{"formula": "amorphous InGaZnO4 (cooled at 270 K/ps)", "case": "O atom (neighbours Ga at 1.85 Å (which has 4 O), In at 2.11 Å (5 O), In at 2.13 Å (5 O); 2.42 Å from the defect) at an O vacancy (charge +2; the missing O was bonded to 1 In, 1 Ga and 2 Zn; nearest metals Ga at 2.2 Å, In at 2.4 Å, Zn at 2.7 Å, Zn at 2.9 Å and Ga at 3.3 Å)", "xc": "HSE06 on r2SCAN geometries", "remark": "such values missed their lab check; a learned potential made the glass", "quadrupole coupling C_Q of ¹⁷O [MHz]": 6.75, "field-gradient asymmetry η": 0.37}